First-principles data

- ordered In<sub>0.25</sub>Ga<sub>0.75</sub>Sb<sub>0.25</sub>As<sub>0.75</sub> (Amm2), at 2 GPa: DFT (PBEsol) average volume per atom 24.7 Å3/atom
- NbFe4Au (F-43m), on the lattice of ZrFe4Au: r2SCAN meta-GGA lowest zone-centre optic mode frequency (negative when imaginary) 109.8 cm⁻¹